Computed values

| compound | symmetry | theory | distance to the next valence band of its spin [eV] |
|---|---|---|---|
| CsCuFe2Br8 | C2/m, No. 12 | r2SCAN+U+rVV10 | 0.02 |
| RbCuPaS3 | Cmcm | r2SCAN+rVV10 | 0.00 |
| SrCa2NpN4 | Imma | r²SCAN | 0.15 |
| NaSr2UF8 | I4/mmm | r2SCAN+U | 0.00 |
| TlBa2LaCu2O7 | Pmm2, No. 25 | r²SCAN | 0.00 |
| Ba2RhOF6 | Cc, No. 9 | r²SCAN | 0.14 |
| Ba4TiRu3O12 | R-3m, No. 166 | r²SCAN | 0.06 |
| KMn3AlO8 | Cm, No. 8 | r2SCAN+U | 0.13 |